First-principles data

We ran rev-vdW-DF2 on a bilayer of SnSSe (S-Sn-Se from the bottom) on SnSe2 in AbC CaB stacking (sites lettered from the bottom, anions in capitals, strained to a common lattice) (remark: not checked against measurements; sensitive to the choice of valence shells) and found that its ΔE_stack vs. AbC AbC is 99.95 meV per unit cell and its van der Waals gap (distance between facing atomic planes) is 3.702 Å.
We ran optB86b-vdW on a parallel bilayer of MgBr2 midway between AbC AbC and AbC BcA stacking (sites lettered from the bottom, anions in capitals) (remark: not checked against measurements; sensitive to the choice of valence shells) and found that its ΔE_stack vs. AbC AbC is 12.35 meV per unit cell and its van der Waals gap (distance between facing atomic planes) is 3.362 Å.
When a bilayer of ZrSSe (S-Zr-Se from the bottom) on PtSe2 in AbC CaB stacking (sites lettered from the bottom, anions in capitals, strained to a common lattice) is calculated with r2SCAN+rVV10 (remark: not checked against measurements), the ΔE_stack vs. AbC AbC is 86.65 meV per unit cell, the van der Waals gap (distance between facing atomic planes) is 3.672 Å and the Δφ (electrostatic potential in vacuum, above minus below) is -160.5 mV.
When a bilayer of SnSSe (S-Sn-Se from the bottom) on ZrS2 in AbC CaB stacking (sites lettered from the bottom, anions in capitals, strained to a common lattice) is calculated with DFT (LDA) (remark: not checked against measurements), the ΔE_stack vs. AbC AbC is 77.14 meV per unit cell, the van der Waals gap (distance between facing atomic planes) is 3.440 Å and the Δφ (electrostatic potential in vacuum, above minus below) is 469.0 mV.